Calculated properties

Task: estimate the r2SCAN ΔSCF on r2SCAN+rVV10 geometries result for a C atom (bonded to 2 H, O and C) of intact adsorbed EtOH on bare, unpassivated amorphous Al$_2$O$_3$ (0.90 nm⁻² coverage) (remark: not checked against measurements; one small patch, and a learned potential made the glass; at best metastable, as a reacted form is lower).
Answer: core-level C 1s binding-energy shift (relative to C bonded to 2 H, O and C in gaseous EtOH) 0.93 eV, initial-state part of the C 1s shift (relative to C bonded to 2 H, O and C in gaseous EtOH) 1.91 eV and final-state (screening) part of the C 1s shift (relative to C bonded to 2 H, O and C in gaseous EtOH) -0.98 eV